DFT results

| Crystal | Symmetry | System | Method | Remark | κ_e (Wiedemann–Franz, 300 K) [W/(m·K)] | Phonon thermal conductivity along the a axis [W/(m·K)] | κ_ph ∥ b [W/(m·K)] | LTC along the c-axis [W/(m·K)] |
|---|---|---|---|---|---|---|---|---|
| SrRhGe3 | I4mm | at 300 K | r²SCAN | metallic, and in good metals electrons carry most of the heat; the lattice part leaves out scattering by electrons, so may be too high | 26 | 3.6 | 3.6 | 3.4 |